First-principles data

1. hexagonal ordered MnS0.5Te0.5 in P-6m2, +3.6% shear, axes [11-20] and [0001]: HSE06 total magnetic moment per atom 0.00 Bohr magnetons per atom
2. orthorhombic Lu2Mn2BiO7 in Cmc2_1: PBE+U total magnetic moment per atom 0.00 Bohr magnetons per atom
3. monoclinic MgCrF5 in C2/c: r2SCAN total magnetic moment per atom 0.43 Bohr magnetons per atom
4. monoclinic ordered TiCl1.5I1.5 in Pm: vdW-DF-cx total magnetic moment per atom 0.00 Bohr magnetons per atom
5. monoclinic MgMnCo2Ag2 in P2_1/m, [001] axis strained uniaxially by -0.75%: PBEsol total magnetic moment per atom 0.81 Bohr magnetons per atom
6. tetragonal MnFe2Pt4Ni5 in P4mm, [001] axis strained uniaxially by -1.5%: PBEsol total magnetic moment per atom 1.17 Bohr magnetons per atom
7. MnCu3 in Pm-3m: LDA (remark: not the ground state) total magnetic moment per atom 0.94 Bohr magnetons per atom
8. hexagonal MnMoN2 in P-6m2, P = 3 GPa: LDA total magnetic moment per atom 0.00 Bohr magnetons per atom
9. rhombohedral FePO3 in R3m, -1.5% biaxial strain in (0001), no Poisson relaxation: PBEsol total magnetic moment per atom 0.00 Bohr magnetons per atom
10. awaruite (Ni3Fe): r2SCAN total magnetic moment per atom 1.31 Bohr magnetons per atom [measured: saturation moment per atom 1.2 μB (Cu3Au type, ordered, approximate)]
11. rock-salt GdN: PBEsol+U total magnetic moment per atom 3.50 Bohr magnetons per atom [measured: saturation moment per atom 3.3 μB (0 K)]
12. tetragonal Pb2HfRuO6 in P4/mmm, P = 9 GPa: AM05 total magnetic moment per atom 0.13 Bohr magnetons per atom
13. CrMn2GaN in P4/mmm: LDA total magnetic moment per atom 0.41 Bohr magnetons per atom
14. tetragonal Cu7MnAs4 in P-42m, P = 1 GPa: PBEsol total magnetic moment per atom 0.21 Bohr magnetons per atom
15. tetragonal Sr2FeBiO6 in P4/mmm: LDA+U total magnetic moment per atom 0.47 Bohr magnetons per atom
16. tetragonal Zr5CoSb9 in P4/n: PBE total magnetic moment per atom 0.00 Bohr magnetons per atom